{"formula": "TaVO5", "sg": "Pnma", "xc": "r2SCAN+U+rVV10", "bulk elastic modulus [GPa]": 118}
{"formula": "(112̄0) Nb(SeO₃)F₃ surface", "sg": "P3", "xc": "r2SCAN+rVV10", "E_surf [J m-2]": 0.6}